Computed values

Crystal & Case & Functional & Remark & Gibbs energy of the third intermediate relative to the separated reactants (adduct, 25 °C) [kJ/mol] & Gibbs energy of the fourth transition state relative to the separated reactants (Si-N breaks, 25 °C) [kJ/mol] & Gibbs energy of the product complex relative to the separated reactants (25 °C) [kJ/mol] \\
\hline
aqueous cleavage of the Si-N bond of the silicon oxynitride cluster model Si(OSiH3)2(NH2)-NHSiH3 by HF with HCl & 3 additional explicit water molecules, 1 M preassociated etchant, associative pathway & PBE0-D3(BJ)/SMD//B3LYP-D4 & this method missed its lab check & -65.3 & -34.2 & -93.3 \\